Computed values

Formula, Symmetry, System, Functional, Remark, Result
α-Ga₄GeO₈, -, hole carriers, r2SCAN+SOC, "The holes are so heavy that they may hop rather than move in bands, which the calculation assumes", "Seebeck coefficient (1e+18 cm⁻³ doping, 300 K) 715 uV/K; Seebeck coefficient (1e+19 cm⁻³ doping, 300 K) 517 uV/K; Seebeck coefficient (1e+20 cm⁻³ doping, 300 K) 320 uV/K; Seebeck coefficient (1e+21 cm⁻³ doping, 300 K) 128 uV/K"
Sc₃RbF₁₀, No. 51, hole carriers, HSE06+SOC, -, "Seebeck coefficient (1e+18 cm⁻³ doping, 300 K) 767 uV/K; Seebeck coefficient (1e+19 cm⁻³ doping, 300 K) 569 uV/K; Seebeck coefficient (1e+20 cm⁻³ doping, 300 K) 370 uV/K; Seebeck coefficient (1e+21 cm⁻³ doping, 300 K) 168 uV/K"
Y2Pt2O7, Fd-3m, holes, HSE06+SOC, "The holes are so heavy that they may hop rather than move in bands, which the calculation assumes", "Seebeck coefficient (1e+18 cm⁻³ doping, 300 K) 771 uV/K; Seebeck coefficient (1e+19 cm⁻³ doping, 300 K) 573 uV/K; Seebeck coefficient (1e+20 cm⁻³ doping, 300 K) 375 uV/K; Seebeck coefficient (1e+21 cm⁻³ doping, 300 K) 186 uV/K"
NaRbS, No. 129, hole carriers, HSE06+SOC, -, "Seebeck coefficient (1e+18 cm⁻³ doping, 300 K) 608 uV/K; Seebeck coefficient (1e+19 cm⁻³ doping, 300 K) 411 uV/K; Seebeck coefficient (1e+20 cm⁻³ doping, 300 K) 230 uV/K; Seebeck coefficient (1e+21 cm⁻³ doping, 300 K) 95 uV/K"
Ag₂SiS₃, No. 36, hole carriers, r2SCAN+SOC, -, "Seebeck coefficient (1e+18 cm⁻³ doping, 300 K) 554 uV/K; Seebeck coefficient (1e+19 cm⁻³ doping, 300 K) 356 uV/K; Seebeck coefficient (1e+20 cm⁻³ doping, 300 K) 165 uV/K; Seebeck coefficient (1e+21 cm⁻³ doping, 300 K) 43 uV/K"
Rh₃HfB, No. 221, hole carriers, r2SCAN+SOC, "The undoped crystal's own electrons and holes change the coefficient by 10 μV/K or more up to 10²⁰ per cm³ at 300 K, up to 10²¹ at 600 K and up to 10²¹ at 900 K, and the second set's often at heavier doping and lower temperature too. Those values, of which some even have their sign reversed, hang on the gap, and on giving electrons and holes the same relaxation time. r2SCAN usually makes a gap too narrow. HSE06 gives these bands a gap of 0.11 eV", "Seebeck coefficient (1e+18 cm⁻³ doping, 300 K) 5 uV/K; Seebeck coefficient (1e+19 cm⁻³ doping, 300 K) 57 uV/K; Seebeck coefficient (1e+20 cm⁻³ doping, 300 K) 229 uV/K; Seebeck coefficient (1e+21 cm⁻³ doping, 300 K) 111 uV/K"
La₂SiO₇C, No. 2, hole carriers, r2SCAN+SOC, -, "Seebeck coefficient (1e+18 cm⁻³ doping, 300 K) 635 uV/K; Seebeck coefficient (1e+19 cm⁻³ doping, 300 K) 438 uV/K; Seebeck coefficient (1e+20 cm⁻³ doping, 300 K) 245 uV/K; Seebeck coefficient (1e+21 cm⁻³ doping, 300 K) 86 uV/K"
Li₄O₃H₃Cl, No. 11, mobile electrons, r2SCAN+SOC, -, "Seebeck coefficient (1e+18 cm⁻³ doping, 300 K) -430 uV/K; Seebeck coefficient (1e+19 cm⁻³ doping, 300 K) -237 uV/K; Seebeck coefficient (1e+20 cm⁻³ doping, 300 K) -82 uV/K"
SnTi₄O₁₀, No. 2, mobile electrons, r2SCAN+SOC, -, "Seebeck coefficient (1e+18 cm⁻³ doping, 300 K) -596 uV/K; Seebeck coefficient (1e+19 cm⁻³ doping, 300 K) -400 uV/K; Seebeck coefficient (1e+20 cm⁻³ doping, 300 K) -217 uV/K; Seebeck coefficient (1e+21 cm⁻³ doping, 300 K) -82 uV/K"
chalcopyrite MgGeSb₂, -, mobile electrons, HSE06+SOC, -, "Seebeck coefficient (1e+18 cm⁻³ doping, 300 K) -411 uV/K; Seebeck coefficient (1e+19 cm⁻³ doping, 300 K) -239 uV/K; Seebeck coefficient (1e+20 cm⁻³ doping, 300 K) -128 uV/K; Seebeck coefficient (1e+21 cm⁻³ doping, 300 K) -46 uV/K"
La3Si3Cl2, C2/m, electrons, r2SCAN+SOC, "The undoped crystal's own electrons and holes change the coefficient by 10 μV/K or more up to 10²¹ per cm³ at 300 K, up to 10²¹ at 600 K and up to 10²¹ at 900 K, and the second set's often at heavier doping and lower temperature too. Those values hang on the overlap, and on giving electrons and holes the same relaxation time. r2SCAN can close a real gap. HSE06 gives these bands no gap", "Seebeck coefficient (1e+18 cm⁻³ doping, 300 K) -6 uV/K; Seebeck coefficient (1e+19 cm⁻³ doping, 300 K) -6 uV/K; Seebeck coefficient (1e+20 cm⁻³ doping, 300 K) -6 uV/K; Seebeck coefficient (1e+21 cm⁻³ doping, 300 K) -5 uV/K"
HfBa₄O₆, No. 167, hole carriers, HSE06+SOC, -, "Seebeck coefficient (1e+18 cm⁻³ doping, 300 K) 538 uV/K; Seebeck coefficient (1e+19 cm⁻³ doping, 300 K) 343 uV/K; Seebeck coefficient (1e+20 cm⁻³ doping, 300 K) 168 uV/K; Seebeck coefficient (1e+21 cm⁻³ doping, 300 K) 73 uV/K"
TbS2, P21/c, holes, HSE, -, "Seebeck coefficient (1e+18 cm⁻³ doping, 300 K) 576 uV/K; Seebeck coefficient (1e+19 cm⁻³ doping, 300 K) 378 uV/K; Seebeck coefficient (1e+20 cm⁻³ doping, 300 K) 186 uV/K; Seebeck coefficient (1e+21 cm⁻³ doping, 300 K) 32 uV/K"
HfCuKS₃, No. 63, hole carriers, HSE06+SOC, -, "Seebeck coefficient (1e+18 cm⁻³ doping, 300 K) 515 uV/K; Seebeck coefficient (1e+19 cm⁻³ doping, 300 K) 319 uV/K; Seebeck coefficient (1e+20 cm⁻³ doping, 300 K) 136 uV/K; Seebeck coefficient (1e+21 cm⁻³ doping, 300 K) 35 uV/K"
InSbO₄, No. 14, mobile electrons, r2SCAN+SOC, -, "Seebeck coefficient (1e+18 cm⁻³ doping, 300 K) -310 uV/K; Seebeck coefficient (1e+19 cm⁻³ doping, 300 K) -133 uV/K; Seebeck coefficient (1e+20 cm⁻³ doping, 300 K) -35 uV/K"
ZnSr₂SbP, No. 36, hole carriers, HSE06+SOC, -, "Seebeck coefficient (1e+18 cm⁻³ doping, 300 K) 342 uV/K; Seebeck coefficient (1e+19 cm⁻³ doping, 300 K) 158 uV/K; Seebeck coefficient (1e+20 cm⁻³ doping, 300 K) 48 uV/K"
Hg₃S₂F₂, No. 199, hole carriers, r2SCAN+SOC, -, "Seebeck coefficient (1e+18 cm⁻³ doping, 300 K) 759 uV/K; Seebeck coefficient (1e+19 cm⁻³ doping, 300 K) 561 uV/K; Seebeck coefficient (1e+20 cm⁻³ doping, 300 K) 362 uV/K; Seebeck coefficient (1e+21 cm⁻³ doping, 300 K) 164 uV/K"
AlInO₃, No. 194, mobile electrons, r2SCAN+SOC, -, "Seebeck coefficient (1e+18 cm⁻³ doping, 300 K) -337 uV/K; Seebeck coefficient (1e+19 cm⁻³ doping, 300 K) -154 uV/K; Seebeck coefficient (1e+20 cm⁻³ doping, 300 K) -43 uV/K"
HfPbS₃, No. 62, mobile electrons, HSE06+SOC, -, "Seebeck coefficient (1e+18 cm⁻³ doping, 300 K) -551 uV/K; Seebeck coefficient (1e+19 cm⁻³ doping, 300 K) -352 uV/K; Seebeck coefficient (1e+20 cm⁻³ doping, 300 K) -158 uV/K; Seebeck coefficient (1e+21 cm⁻³ doping, 300 K) -51 uV/K"
BeGeAsP, No. 24, hole carriers, HSE06+SOC, -, "Seebeck coefficient (1e+18 cm⁻³ doping, 300 K) 414 uV/K; Seebeck coefficient (1e+19 cm⁻³ doping, 300 K) 238 uV/K; Seebeck coefficient (1e+20 cm⁻³ doping, 300 K) 106 uV/K; Seebeck coefficient (1e+21 cm⁻³ doping, 300 K) 36 uV/K"
D022 Al₃Ta, -, mobile electrons, r2SCAN+SOC, "The undoped crystal's own electrons and holes change the coefficient by 10 μV/K or more up to 10²¹ per cm³ at 300 K, up to 10²¹ at 600 K and up to 10²¹ at 900 K, and the second set's often at heavier doping and lower temperature too. Those values hang on the overlap, and on giving electrons and holes the same relaxation time. HSE06 gives these bands no gap", "Seebeck coefficient (1e+18 cm⁻³ doping, 300 K) -13 uV/K; Seebeck coefficient (1e+19 cm⁻³ doping, 300 K) -13 uV/K; Seebeck coefficient (1e+20 cm⁻³ doping, 300 K) -17 uV/K; Seebeck coefficient (1e+21 cm⁻³ doping, 300 K) -15 uV/K"
Sc₂CdS₄, No. 227, hole carriers, r2SCAN+SOC, -, "Seebeck coefficient (1e+18 cm⁻³ doping, 300 K) 563 uV/K; Seebeck coefficient (1e+19 cm⁻³ doping, 300 K) 367 uV/K; Seebeck coefficient (1e+20 cm⁻³ doping, 300 K) 188 uV/K; Seebeck coefficient (1e+21 cm⁻³ doping, 300 K) 65 uV/K"
Ag₅PS₄Cl₂, No. 38, hole carriers, HSE06+SOC, -, "Seebeck coefficient (1e+18 cm⁻³ doping, 300 K) 643 uV/K; Seebeck coefficient (1e+19 cm⁻³ doping, 300 K) 445 uV/K; Seebeck coefficient (1e+20 cm⁻³ doping, 300 K) 250 uV/K; Seebeck coefficient (1e+21 cm⁻³ doping, 300 K) 76 uV/K"
PtSrGe₃, No. 107, mobile electrons, r2SCAN+SOC, "The undoped crystal's own electrons and holes change the coefficient by 10 μV/K or more up to 10²¹ per cm³ at 300 K, up to 10²¹ at 600 K and up to 10²¹ at 900 K, and the second set's often at heavier doping and lower temperature too. Those values hang on the overlap, and on giving electrons and holes the same relaxation time. HSE06 gives these bands no gap", "Seebeck coefficient (1e+18 cm⁻³ doping, 300 K) -3 uV/K; Seebeck coefficient (1e+19 cm⁻³ doping, 300 K) -3 uV/K; Seebeck coefficient (1e+20 cm⁻³ doping, 300 K) -3 uV/K; Seebeck coefficient (1e+21 cm⁻³ doping, 300 K) -5 uV/K"
HfCu₂Se₃, No. 12, mobile electrons, r2SCAN+SOC, "The undoped crystal's own electrons and holes change the coefficient by 10 μV/K or more up to 10¹⁸ per cm³ at 600 K and up to 10¹⁹ at 900 K, and the second set's often at heavier doping and lower temperature too. Those values hang on the gap, and on giving electrons and holes the same relaxation time. r2SCAN usually makes a gap too narrow. HSE06 gives these bands a gap of 1.21 eV", "Seebeck coefficient (1e+18 cm⁻³ doping, 300 K) -508 uV/K; Seebeck coefficient (1e+19 cm⁻³ doping, 300 K) -313 uV/K; Seebeck coefficient (1e+20 cm⁻³ doping, 300 K) -139 uV/K; Seebeck coefficient (1e+21 cm⁻³ doping, 300 K) -17 uV/K"
CaSn(BO3)2, R-3, holes, HSE06+SOC, -, "Seebeck coefficient (1e+18 cm⁻³ doping, 300 K) 763 uV/K; Seebeck coefficient (1e+19 cm⁻³ doping, 300 K) 564 uV/K; Seebeck coefficient (1e+20 cm⁻³ doping, 300 K) 367 uV/K; Seebeck coefficient (1e+21 cm⁻³ doping, 300 K) 177 uV/K"
2H-WS₂, No. 194, mobile electrons, HSE06+SOC, -, "Seebeck coefficient (1e+18 cm⁻³ doping, 300 K) -576 uV/K; Seebeck coefficient (1e+19 cm⁻³ doping, 300 K) -379 uV/K; Seebeck coefficient (1e+20 cm⁻³ doping, 300 K) -198 uV/K; Seebeck coefficient (1e+21 cm⁻³ doping, 300 K) -76 uV/K"
Tl₂SiSe₃, No. 2, mobile electrons, HSE06+SOC, -, "Seebeck coefficient (1e+18 cm⁻³ doping, 300 K) -552 uV/K; Seebeck coefficient (1e+19 cm⁻³ doping, 300 K) -357 uV/K; Seebeck coefficient (1e+20 cm⁻³ doping, 300 K) -184 uV/K; Seebeck coefficient (1e+21 cm⁻³ doping, 300 K) -60 uV/K"
Y2CrO6, C2/c, electrons, HSE06+SOC, -, "Seebeck coefficient (1e+18 cm⁻³ doping, 300 K) -692 uV/K; Seebeck coefficient (1e+19 cm⁻³ doping, 300 K) -495 uV/K; Seebeck coefficient (1e+20 cm⁻³ doping, 300 K) -301 uV/K; Seebeck coefficient (1e+21 cm⁻³ doping, 300 K) -138 uV/K"
PbFCl-type CaHBr, -, hole carriers, HSE06+SOC, -, "Seebeck coefficient (1e+18 cm⁻³ doping, 300 K) 538 uV/K; Seebeck coefficient (1e+19 cm⁻³ doping, 300 K) 342 uV/K; Seebeck coefficient (1e+20 cm⁻³ doping, 300 K) 166 uV/K; Seebeck coefficient (1e+21 cm⁻³ doping, 300 K) 89 uV/K"
SnZnF₄, No. 2, mobile electrons, HSE06+SOC, -, "Seebeck coefficient (1e+18 cm⁻³ doping, 300 K) -457 uV/K; Seebeck coefficient (1e+19 cm⁻³ doping, 300 K) -262 uV/K; Seebeck coefficient (1e+20 cm⁻³ doping, 300 K) -95 uV/K; Seebeck coefficient (1e+21 cm⁻³ doping, 300 K) -48 uV/K"
2H-Ge₀.₅Si₀.₅, -, mobile electrons, HSE06+SOC, -, "Seebeck coefficient (1e+18 cm⁻³ doping, 300 K) -588 uV/K; Seebeck coefficient (1e+19 cm⁻³ doping, 300 K) -392 uV/K; Seebeck coefficient (1e+20 cm⁻³ doping, 300 K) -210 uV/K; Seebeck coefficient (1e+21 cm⁻³ doping, 300 K) -67 uV/K"